First-principles data

Sb₄SeTe₅ in P1 by r²SCAN+D3(BJ) => formation energy -0.15 eV/atom
RuAgCuIn in Pmmm by SevenNet-0 (machine-learned potential) => formation energy 0.16 eV/atom
Au4Ge3Si3 in P-6m2 by PBE => formation energy 0.14 eV/atom
CaF₂ (calcium difluoride) in Pnma by PBEsol => formation energy -3.91 eV/atom [measured: CaF2 (Fm-3m): formation enthalpy = -1219.6 kJ/mol]
Ga₂Al₄PAs₅ in Cm by PBEsol => formation energy -0.40 eV/atom
InGa2P3 in P3m1 by PET-MAD-S 1.6+D3(BJ) (machine-learned potential) => formation energy -0.42 eV/atom
full-Heusler TaFe2Al in Fm-3m by PBE => formation energy -0.45 eV/atom
Hf3VSi8 in C222 by PBE => formation energy -0.46 eV/atom
GeSi₃C₃Sn in P3m1 by PBE => formation energy 0.40 eV/atom
In₄Sb₃As in P4̄3m by revPBE+D3(BJ) (remark: doubtful: it includes the strain energy of another functional's geometry) => formation energy -0.02 eV/atom
PdPtGe₂ in P4mm, relaxed from P4mm by MACE-MPA-0 (machine-learned potential) => formation energy -0.38 eV/atom
W₂MoO₉ in Cmmm by r2SCAN => formation energy -2.19 eV/atom
RuAsSb in Pmn21 by PBEsol => formation energy -0.32 eV/atom
InLuO₃ in P3m1 by MACE-MPA-0 (machine-learned potential) => formation energy -2.68 eV/atom
Cr₂SbBi in P6̄m2 by PBE => formation energy 0.26 eV/atom
BaAl2SnO6 in P4/mmm by PBE (remark: doubtful: it includes the strain energy of another functional's geometry) => formation energy -2.16 eV/atom
Sr₂MnV₂O₉ in P2₁ by PBE+U => formation energy -2.54 eV/atom
HfMoN in I4̄m2 by r2SCAN => formation energy -0.89 eV/atom
Zr4HfSe10 in Immm by r²SCAN+D3(BJ) (remark: doubtful: it includes the strain energy of another functional's geometry) => formation energy -1.21 eV/atom
CuMnF₅ in P2₁/c by PBE+U => formation energy -2.32 eV/atom
CuSbTe₂ (copper antimony ditelluride) in P3m1 by r2SCAN (remark: doubtful: it includes the strain energy of another functional's geometry) => formation energy 0.09 eV/atom
GeSn₃O₈ in Cmmm by PW91 (remark: doubtful: it includes the strain energy of another functional's geometry) => formation energy -1.64 eV/atom
LaYGa₂S₆ in P4/mmm by PBEsol => formation energy -1.00 eV/atom
Al₃Se₂S, 2D slab by SevenNet-0 (machine-learned potential) => formation energy -0.77 eV/atom
Zr2Ta2WRe in C2/m by SevenNet-l3i5 (machine-learned potential) => formation energy -0.20 eV/atom
Al₂AsSb in R3m by SCAN (remark: doubtful: it includes the strain energy of another functional's geometry) => formation energy -0.36 eV/atom
CdMn₅Se₆ in C2/m by PBE (remark: not the ground state; doubtful) => formation energy -0.31 eV/atom
Ru₂GaP in P2₁ by MACE-MPA-0 (machine-learned potential) => formation energy -0.41 eV/atom
CrTiTaN₃ in P3̄m1 by WC (remark: doubtful: it includes the strain energy of another functional's geometry) => formation energy -1.41 eV/atom
CuInBr₄ in C2/m by SCAN (remark: doubtful: it includes the strain energy of another functional's geometry) => formation energy -0.83 eV/atom
WS3 in Pm-3m by PBE (remark: doubtful: it includes the strain energy of another functional's geometry) => formation energy -0.09 eV/atom
Pb2GeSn in P3m1 by r2SCAN (remark: doubtful: it includes the strain energy of another functional's geometry) => formation energy 0.28 eV/atom